| compound | method | formation energy with respect to the binary compounds [meV per atom] |
|---|---|---|
| structure with chemical formula Ga₃InSb₄ | GGA-PBEsol | 13.3 |
| 1.15 µm of GeSi, doped to 1e15 cm⁻³ | GGA-PBEsol | 14.4 |
| InAs strained by +1.7% | GGA-PBEsol | 0.0 |
| cubic (3C) SiC film 4 microns thick with a dopant density of 6 x 10^16 cm^-3 | GGA-PBEsol | 0.0 |
| GaInAs₂ strained by −1.2% | GGA-PBEsol | 20.0 |
| 10 um, 1E16/cm3 doped 2H-C drift region | GGA-PBEsol | 22.8 |
| 1-micron-thick AlGa₃As₄ with 1E15/cm³ doping | GGA-PBEsol | 3.4 |
| In₄AsP₃ strained by +1.5% | GGA-PBEsol | 4.5 |
| 1-micron-thick GaAs with 1E15/cm³ doping | GGA-PBEsol | 0.0 |
| 20 µm of 3C-AlGa3N4, doped to 9e15 cm⁻³ | GGA-PBEsol | 11.9 |
| 10 µm thick 2H-Al₃GaN₄ layer with a doping concentration of 2 × 10¹⁵ cm⁻³ | GGA-PBEsol | 4.5 |
| doped GaIn₃P₄ (3e16 cm⁻³, 1.4 µm thick) | GGA-PBEsol | 16.0 |